DFT results

ordered CdS$_{0.5}$Se$_{0.5}$ (11$\bar{2}$0) surface (space group P3m1, no. 156), slab thickness = 4.2 Å by DFT-PBEsol -> IP 6.00 eV
PPbSY (110) surface (space group P4/mmm, no. 123), slab thickness = 5.7 Å by DFT-PBEsol -> IP 3.16 eV
NaBiS2 (space group R-3m), (11-20) surface, 6.0 Å film by DFT-PBEsol -> IP 4.50 eV
ordered MgBr$_{0.5}$Cl$_{1.5}$, free-standing 2D crystal by rSCAN -> IP 7.03 eV
ordered In$_{0.5}$Ga$_{0.5}$Sb (11$\bar{2}$0) surface (space group P3m1, no. 156), slab thickness = 4.5 Å by HSEsol -> IP 5.52 eV
dibismuth tritelluride (space group R$\bar{3}$m, no. 166), free-standing 2D crystal, 3 layers thick by DFT (LDA) -> IP 5.18 eV [lab value: Bi2Te3 (R-3m): ionisation energy = 5.3 eV (photoemission threshold)]
gallium monoselenide, free-standing 2D crystal by DFT-r2SCAN -> IP 6.11 eV
O$_4$PbSn$_3$ (space group Pmm2, no. 25), free-standing 2D crystal, 1 ML by DFT (LDA) (remark: doubtful) -> IP 5.64 eV